Calculated properties

crystal, system, functional, remark, result
"clean Si0.5Ge0.5(001)-(2×1) surface, pseudomorphically strained to Si (−2.0% strain)", "reaction Si2H6(g) → Si2H5* + H* (dissociative adsorption) at the two atoms of one dimer (bare Ge and bare Ge), lateral cell area of 2.36 nm²", transition-state theory on rev-vdW-DF2//r2SCAN+rVV10, r2SCAN+rVV10 missed its lab check on barriers; one random arrangement of the alloy, "log10 of the rate of crossing the barrier in s⁻¹ (from the gas at 1 Torr, per free site, 400 °C) 0.2; log10 of the rate of crossing the barrier in s⁻¹ (from the gas at 1 Torr, per free site, 600 °C) 0.5; log10 of the rate of crossing the barrier in s⁻¹ (from the gas at 1 Torr, per free site, 800 °C) 0.7; log10 of the rate of crossing the barrier in s⁻¹ (from the gas at 1 Torr, per free site, 1000 °C) 0.8; log10 of the rate constant of crossing the barrier in s⁻¹ (from the adsorbed state, 400 °C) 7.1; log10 of the rate constant of crossing the barrier in s⁻¹ (from the adsorbed state, 600 °C) 8.2"
F-terminated Si(100)-(2×1) (one F per dimer atom), "etch step (*Si)2(*SiF)SiF + H2O(g) → (*Si)2(*SiF)Si(OH) + HF(g) (H2O replacing F), 1.18 nm² slab model", transition-state theory on r2SCAN+rVV10, this method missed its lab check on barriers, "log10 of the rate of crossing the barrier in s⁻¹ (from the gas at 1 Torr, per free site, 25 °C) -6.8; log10 of the rate of crossing the barrier in s⁻¹ (from the gas at 1 Torr, per free site, 250 °C) -2.9; log10 of the rate of crossing the barrier in s⁻¹ (from the gas at 1 Torr, per free site, 600 °C) -0.7; log10 of the rate constant of crossing the barrier in s⁻¹ (from the adsorbed state, 25 °C) -6.0; log10 of the rate constant of crossing the barrier in s⁻¹ (from the adsorbed state, 250 °C) 1.7; log10 of the rate constant of crossing the barrier in s⁻¹ (from the adsorbed state, 600 °C) 5.8"